Computed values

We ran rev-vdW-DF2 on W(110) with adsorbed SiHCH3 (remark: some starts fell apart, so it may be short-lived) and found that its closest Si(ads)–W(surf) contact is 2.48 Å, its closest H(ads)–W(surf) contact is 1.82 Å, its d_C–H of the adsorbed species is 1.10 Å, its d_C–Si of the adsorbed species is 1.88 Å and its d_Si–H of the adsorbed species is 1.75 Å.